Computed values

Rb3(B12H12)Br (#166), hole transport; HSE06 + spin-orbit coupling; highest power factor normalised by the relaxation time at 300 K 10 ×10¹⁰ W/(m K² s); highest power factor normalised by the relaxation time at 600 K 11 ×10¹⁰ W/(m K² s); highest power factor normalised by the relaxation time at 900 K 10 ×10¹⁰ W/(m K² s)
TmCoO3 (Pnma); r2SCAN+U; root-mean-square displacement of Tm along one axis at 298 K 0.059 Å; root-mean-square displacement of Co along one axis at 298 K 0.049 Å; root-mean-square displacement of O along one axis at 298 K 0.066 Å
HfSiSe (#129); PBEsol + spin-orbit coupling; ρa(300 K) 19 μΩ-cm; ρc(300 K) 49 μΩ-cm
CaAl2P2 (#194); r²SCAN; √⟨u_c²⟩ of Ca at 298 K 0.093 Å; √⟨u_⊥c²⟩ of Ca at 298 K 0.087 Å; √⟨u_c²⟩ of Al at 298 K 0.083 Å; √⟨u_⊥c²⟩ of Al at 298 K 0.089 Å; √⟨u_c²⟩ of P at 298 K 0.089 Å; √⟨u_⊥c²⟩ of P at 298 K 0.079 Å
Ba2Bi2O2Te3 (#12); r2SCAN+rVV10; root mean square displacement (RMSD) of O along the crystallographic a axis at 298 K 0.114 Å; b-axis RMS displacement of O at 298 K 0.111 Å; √⟨u_c²⟩ of O at 298 K 0.103 Å; root mean square displacement (RMSD) of Te along the crystallographic a axis at 298 K 0.116 Å; b-axis RMS displacement of Te at 298 K 0.106 Å; √⟨u_c²⟩ of Te at 298 K 0.134 Å
InRuO4 (#14), at 600 K; r²SCAN; lattice thermal conductivity κL in the a direction 5.5 W/(m K); κph ∥ b 5.0 W/(m K); lattice part of the thermal conductivity along c 5.7 W/(m K)
CsRb2PdF5 (#127); r²SCAN; vibrational free energy at 50 K 33 meV atom⁻¹; vibrational free energy at 100 K 27 meV atom⁻¹; vibrational free energy at 200 K 3 meV atom⁻¹; vibrational free energy at 298 K -30 meV atom⁻¹; vibrational free energy at 600 K -176 meV atom⁻¹; vibrational free energy at 1000 K -427 meV atom⁻¹
BaIr2B2 (#139); r²SCAN; temperature coefficient of resistivity at 300 K 0.42 % per K; ρ(77 K) 3.3 μΩ-cm; 300 K resistivity of a 8 nm line along the most conductive of the three axes 43 μΩ-cm; current-weighted electron mean free path at 300 K 11 nm; Drude relaxation time at 300 K 17 fs; electronic part of the thermal conductivity at 300 K derived from the electrical resistivity via the W–F law 26 W/(m K)
CoGaTeO6 (P42nm), at 300 K; r2SCAN+U; frequency at which the normalised accumulated lattice thermal conductivity for 100 nm crystallites reaches 50% 133 cm^-1; frequency at which the normalised accumulated lattice thermal conductivity for 100 nm crystallites reaches 90% 267 cm^-1
monoclinic TmNbO4, at 300 K; r²SCAN; third- to second-order force ratio F3/F2 in percent at classical thermal displacements 14; percent of heat-carrying phonon scattering due to four-phonon processes 7; Wigner coherence term as a percentage of total κL 8
RhGeS (#4); r²SCAN; C46 -19.2 GPa
LuTe3 (#63); r2SCAN+rVV10; calculated band gap 0.0 eV